## ordered ZnTe0.2Se0.8 (#119), (001) surface plane, terminated by a half layer of Zn over Te, from the bulk band edges
HSE06 results
ionization energy: 5.5 eV

## 3R-copper(I) aluminate, (01-18) surface plane, terminated by O over CuAl, from the bulk band edges
r²SCAN results
ionization energy: 5.0 eV

## 2H-CuFeO2 (P63/mmc), (11-20) surface, ending in CuFeO2 over CuFeO2, from the bulk band edges
HSE06 results
ionization energy: 5.3 eV

## Nd2(C2O4)3·6H2O (#2), (1-10) surface plane, terminated by H over a half layer of O2H2, H, H, a half layer of O, H, a half layer of O, NdOH (out of NdO2H2), O and CO2, from the bulk band edges
HSE06 results
remark: 4f levels left out
ionization energy: 6.8 eV

## Ru2Si3 (Pbcn), (100) surface, ending in half a plane of Si over Si and Ru, from the bulk band edges
r²SCAN results
ionization energy: 4.9 eV

## Sr2Ca(BO3)2 (#12), (20-1) surface plane, terminated by O over B, from the bulk band edges
r²SCAN results
ionization energy: 5.8 eV

## C17H9Cl2NO3Pb (P-1), (10-1) surface, ending in HCl (out of C2OH2Cl) over H (out of CH2), CH (out of CH2), C2OH (out of C2OH2Cl) and C, from the bulk band edges
HSE06 results
ionization energy: 6.6 eV

## MgB4 (Pnma), (001) surface, ending in 2 B over MgB2, from the bulk band edges
r²SCAN results
ionization energy: 4.2 eV

## Ba(NO3)Cl (#62), (101) surface plane, terminated by 3 O over Ba, from the bulk band edges
r²SCAN results
ionization energy: 6.9 eV

## SrYCuSe2S (#63), (130) surface plane, terminated by Cu over SrS, from the bulk band edges
r²SCAN results
ionization energy: 4.3 eV

## Ba2TaMoO6 (#225), (110) surface plane, terminated by 2 O over Ba2TaMoO2, from the bulk band edges
HSE06 results
ionization energy: 4.7 eV

## LuAlO3 (lutetium orthoaluminate) (#74), (130) surface plane, terminated by a half layer of LuO over O, from the bulk band edges
HSE06 results
ionization energy: 6.8 eV

## Ca2FeN2 (C2/m), (001) surface, ending in Ca over N, from the bulk band edges
HSE06 results
ionization energy: 2.9 eV

## SrCoRuO6 (#149), (11-20) surface plane, terminated by 2 O over O, from the bulk band edges
r²SCAN+U results
ionization energy: 6.3 eV

## AgV(SO4)2 (#148), (10-14) surface plane, terminated by O over O and O, from the bulk band edges
HSE06 results
ionization energy: 7.9 eV

## Ba3MgSb2O9 (#194), (10-12) surface plane, terminated by 2 O over a half layer of Ba4O2, O, Sb and BaO, from the bulk band edges
HSE06 results
ionization energy: 6.6 eV